First-principles data

Compound	Case	Theory	Remark	EB(Hf 4f7/2) − EB(substrate Hf 4f7/2) [eV]
fluorinated monoclinic HfO2(-111), with 18.3 F per nm²	surface Hf atom (bonded to 4 F and 4 O; 2.2 Å below the adsorbate-free surface's top heavy atom; one of 2 alike) beside reacted HfI4 (split into HfI3 (on F) and I (on Hf)), coverage 0.76 per nm²	HSE06 ΔSCF on r²SCAN+rVV10 geometries	its lab check passed, but had no case like this; the surface is metastable, as it has a lower form; other products may be lower; less sure, as electrons probably drifted into a level that the hole pulls down; less sure for a transition metal in a compound	0.96